Y3Ga2Si3 (Cmcm)
functional: r2SCAN
mean Bader basin volume (Y): 16.5 Å³
mean Bader basin volume (Ga): 21.0 Å³
mean Bader basin volume (Si): 24.0 Å³

Ni8PtB2 (C2/m)
functional: r2SCAN
mean Bader basin volume (Ni): 10.2 Å³
mean Bader basin volume (Pt): 16.9 Å³
mean Bader basin volume (B): 7.1 Å³

Mg2PaNpO8 (Cmmm)
functional: r2SCAN
mean Bader basin volume (Mg): 5.0 Å³
mean Bader basin volume (Pa): 15.9 Å³
mean Bader basin volume (Np): 13.2 Å³
mean Bader basin volume (O): 14.2 Å³

CePdIn5 (P4/mmm)
functional: r2SCAN
mean Bader basin volume (Ce): 22.1 Å³
mean Bader basin volume (Pd): 21.8 Å³
mean Bader basin volume (In): 25.0 Å³

RhIrPd (Pmmn)
functional: r2SCAN
mean Bader basin volume (Rh): 13.7 Å³
mean Bader basin volume (Ir): 14.7 Å³
mean Bader basin volume (Pd): 14.4 Å³

V3Mo6Cr2 (C2/m)
functional: r2SCAN
mean Bader basin volume (V): 11.2 Å³
mean Bader basin volume (Mo): 16.6 Å³
mean Bader basin volume (Cr): 13.1 Å³

Ag5Se2F2 (C2/m)
functional: r2SCAN
mean Bader basin volume (Ag): 19.6 Å³
mean Bader basin volume (Se): 24.2 Å³
mean Bader basin volume (F): 12.8 Å³

BaHf4S8 (R-3m)
functional: r²SCAN+rVV10
mean Bader basin volume (Ba): 29.2 Å³
mean Bader basin volume (Hf): 12.4 Å³
mean Bader basin volume (S): 29.6 Å³

MgPd6Pt2 (P4_2/mnm)
functional: r2SCAN
mean Bader basin volume (Mg): 5.1 Å³
mean Bader basin volume (Pd): 15.5 Å³
mean Bader basin volume (Pt): 18.4 Å³

NiAuBi (F-43m)
functional: r2SCAN
mean Bader basin volume (Ni): 12.7 Å³
mean Bader basin volume (Au): 23.3 Å³
mean Bader basin volume (Bi): 23.3 Å³

Mg2Ag3Ga4 (C2/m)
functional: r2SCAN
mean Bader basin volume (Mg): 6.1 Å³
mean Bader basin volume (Ag): 21.3 Å³
mean Bader basin volume (Ga): 20.2 Å³

Li4Ge9O20 (C2)
functional: r2SCAN
mean Bader basin volume (Li): 3.5 Å³
mean Bader basin volume (Ge): 7.0 Å³
mean Bader basin volume (O): 14.6 Å³